Ba3Zr2Te3S4 (I4/mmm); r2SCAN+rVV10; net spin moment 0.0 μB/atom
trigonal Cu$_{3}$TeI (P$\bar{3}$m1, trigonal); r2SCAN+rVV10; net spin moment 0.0 μB/atom
Rb2KTiOF5 (I4); DFT (r2SCAN); net spin moment 0.0 μB/atom
cubic cesium rubidium yttrium fluoride (Cs$_{2}$RbYF$_{6}$) (Fm$\bar{3}$m, cubic); hybrid DFT (HSE06); net spin moment 0.0 μB/atom
Ca2Au2SiAs (P-6m2); r2SCAN+rVV10; net spin moment 0.0 μB/atom
hexagonal Ba$_{2}$GaSiC$_{6}$ (P$\bar{6}$m2, hexagonal); DFT-PBEsol; net spin moment 0.0 μB/atom
K9Ca3Rh4Si4 (Fmmm); DFT (r2SCAN); net spin moment 0.0 μB/atom
orthorhombic HfGeTe$_{4}$ (Cmc2$_{1}$, orthorhombic); r2SCAN+D4; net spin moment 0.0 μB/atom
K2SnSe3 (Pnma); r2SCAN+rVV10; net spin moment 0.0 μB/atom
hexagonal CaCO$_{3}$ (P6$_{3}$22, hexagonal); DFT (r2SCAN); net spin moment 0.0 μB/atom
rhombohedral Pd-Cu-Cd-In compound Pd$_{2}$Cu$_{3}$Cd$_{4}$In (R$\bar{3}$m, rhombohedral); DFT (r2SCAN); net spin moment 0.0 μB/atom
rhombohedral Li$_{3}$Be$_{2}$GeSi (R3m, rhombohedral); DFT (r2SCAN); net spin moment 0.0 μB/atom